First-principles data

The (151) surface of Sc3MgIn (Cmcm) was studied in r²SCAN, where its E_surf equals 1.19 J/m².

Mg2Ga2SeS4 (P-3m1) was studied in rev-vdW-DF2, where its formation energy equals -1.03 eV atom⁻¹.

Within derived from the Bethe-Salpeter equation (on r2SCAN's bands, from G0W0's gap), with any spin-orbit correction, KNOF2 (Pnma) is found to have a first bright exciton energy with spin-orbit correction of 3.58 eV.

Within r2SCAN+rVV10, rhombohedral Zn2TeSe (R3m) is found to have a formation energy of -0.65 eV atom⁻¹.

Within Boltzmann equation in r2SCAN, HgAl2S4 (I-4) is found to have an off-diagonal share of the lattice thermal conductivity at 300 K from r2SCAN Boltzmann transport of 4.00 %, a ratio of maximum to minimum directional lattice thermal conductivity at 300 K from the Boltzmann transport equation with the r2SCAN functional of 1.00, a smallest eigenvalue of the κL tensor at 300 K (r2SCAN-BTE) of 2.61 W/m-K, a mean ratio of phonon line width to phonon frequency at 300 K (DFT-BTE, r2SCAN) of 2.20 %, a κl,avg (300 K, phonon BTE, r2SCAN) of 2.62 W/m-K and an isotropically averaged lattice contribution to the thermal conductivity for a crystallite size of 20 nm at 300 K (DFT, r2SCAN) of 1.11 W/m-K.

TaMnCo4 (F-43m) was studied in r2SCAN, with independent particles, where its film k at 365 nm equals 3.22 and its optical constant n of the film at a wavelength of 365 nm equals 2.87.

tetragonal ErZnAsO (P4/nmm) was studied in r2SCAN+rVV10 (remark: 4f moments left out), where its net magnetization equals 0.00 Bohr magnetons per atom.

Within r²SCAN, Nb5Cu4Si4 (I4/m) is found to have a bulk modulus B of 194 GPa.